We ran r2SCAN with spin–orbit coupling on Ni7Pd5 (C2/m, No. 12) and found that its magnetic anisotropy constant is 0.69 MJ/m³, its magnetic anisotropy energy is 0.093 meV per magnetic atom, its magnetic anisotropy field is 3.0 T, its magnetic hardness parameter is 1.63 and its bound on the energy product is 65 kJ/m³. We ran r2SCAN with spin–orbit coupling on CaVSi2O6 (C2/c, No. 15) and found that its magnetic anisotropy constant is 0.016 MJ/m³. When FePd2Ag (R3m, No. 160) is calculated with r2SCAN with spin–orbit coupling, the magnetic anisotropy constant is 0.17 MJ/m³ and the magnetic anisotropy energy is 0.064 meV per magnetic atom. When VNiPt4 (Cmmm, No. 65) is calculated with r2SCAN with spin–orbit coupling, the magnetic anisotropy constant is 0.19 MJ/m³ and the magnetic anisotropy energy is 0.10 meV per magnetic atom. When MnFe5Ni6 (Cmmm, No. 65) is calculated with r2SCAN with spin–orbit coupling, the magnetic anisotropy constant is 0.084 MJ/m³, the magnetic anisotropy energy is 0.0059 meV per magnetic atom, the magnetic anisotropy field is 0.11 T, the magnetic hardness parameter is 0.17 and the bound on the energy product is 158 kJ/m³. We ran r2SCAN with spin–orbit coupling on C15 LaRu2 and found that its magnetic anisotropy constant is 1.35 MJ/m³ and its magnetic anisotropy energy is 0.32 meV per magnetic atom. We ran r2SCAN with spin–orbit coupling on CoNi2 (C2/m, No. 12) and found that its magnetic anisotropy constant is 0.16 MJ/m³, its magnetic anisotropy energy is 0.010 meV per magnetic atom, its magnetic anisotropy field is 0.33 T, its magnetic hardness parameter is 0.37 and its bound on the energy product is 228 kJ/m³. When Fe5GeB2 (I4/mcm, No. 140) is calculated with r2SCAN with spin–orbit coupling, the magnetic anisotropy constant is -0.87 MJ/m³ and the magnetic anisotropy energy is -0.089 meV per magnetic atom. When HfMn4B2 (Cmmm) is calculated with r2SCAN with spin–orbit coupling, the magnetic anisotropy constant is 0.93 MJ/m³ and the magnetic anisotropy energy is 0.12 meV per magnetic atom. We ran r2SCAN with spin–orbit coupling on Ni2Rh5Pt2 (C2/m, No. 12) and found that its magnetic anisotropy constant is 2.80 MJ/m³, its magnetic anisotropy energy is 0.30 meV per magnetic atom, its magnetic anisotropy field is 12 T, its magnetic hardness parameter is 3.24 and its bound on the energy product is 67 kJ/m³. When Sc2Ti2BiSb (I4mm) is calculated with r2SCAN with spin–orbit coupling, the magnetic anisotropy constant is 0.16 MJ/m³ and the magnetic anisotropy energy is 0.067 meV per magnetic atom. When CrZn8 (I4/mmm, No. 139) is calculated with r2SCAN with spin–orbit coupling, the magnetic anisotropy constant is -0.019 MJ/m³ and the magnetic anisotropy energy is -0.015 meV per magnetic atom. When Sr3Ti2VO8 (P-3m1, No. 164) is calculated with r2SCAN with spin–orbit coupling, the magnetic anisotropy constant is 0.0073 MJ/m³ and the magnetic anisotropy energy is 0.0090 meV per magnetic atom. We ran r2SCAN with spin–orbit coupling on NbNi12Ga3 (P4/mmm, No. 123) and found that its magnetic anisotropy constant is 0.13 MJ/m³ and its magnetic anisotropy energy is 0.030 meV per magnetic atom. When Zr6FeZn (I4/mmm, No. 139) is calculated with r2SCAN with spin–orbit coupling, the magnetic anisotropy constant is 0.046 MJ/m³ and the magnetic anisotropy energy is 0.047 meV per magnetic atom. When MoMnGaC (P-6m2, No. 187) is calculated with r2SCAN with spin–orbit coupling, the magnetic anisotropy constant is -0.32 MJ/m³ and the magnetic anisotropy energy is -0.098 meV per magnetic atom.